| formula | symmetry | case | functional | remark | result | experimental value |
|---|---|---|---|---|---|---|
| RuTe2 | Pa-3 | +1% biaxial strain in the (001) plane | PBE | - | density ρ 8.619 g/cm³; average nearest-neighbor distance 2.679 Å; minimum distance from Ru to its nearest neighbors 2.679 Å; distance from ruthenium to the furthest atom in its first coordination sphere 2.697 Å; out-of-plane strain ε⊥ for the (001) orientation -0.372 % | unstrained RuTe2 (pyrite, Pa-3): density 9.066 g/cm³ |
| ScZrVMn | Pmmm | - | PBE | not the ground state | volume 18.0 Å³ per atom | - |
| layered hexagonal AlN | - | - | GW (G₀W₀@LDA) | - | calculated Eg 4.82 eV | AlN (adamantine, P63mc): band gap 6.2 eV (300 K) |
| V2AlC MAX phase | - | -1% biaxial strain in the (0001) plane | r2SCAN | - | out-of-plane strain ε⊥ for the (0001) orientation 0.603 % | - |